Computed values

## InAl2PSb2 (Imm2, no. 44)
HISS results
calculated band gap: 1.85 eV